Calculated properties

cubic trivanadium silicide by BLYP => density of states within about 0.2 eV of the Fermi level 1.620 states/eV per atom
B2 PdCa by PBE+SOC (remark: doubtful) => mean Fermi velocity 6.304 10⁵ m/s